Simulation summary

According to LAK + Boltzmann transport with a constant mean free path, Cu9Mg2Y in P63/mmc (r2SCAN structure) (remark: not checked against measurements) has a three-axis-averaged transverse orbital Δρ/ρ(0) at Bℓ = 100 T nm (ℓ the mean free path) of 11 %, a three-axis-averaged transverse orbital Δρ/ρ(0) at Bℓ = 1000 T nm (ℓ the mean free path) of 180 %, a longitudinal orbital MR (three-axis average, field × mean free path = 100 T nm) of 5.1 % and a longitudinal orbital MR (three-axis average, field × mean free path = 1000 T nm) of 55 %.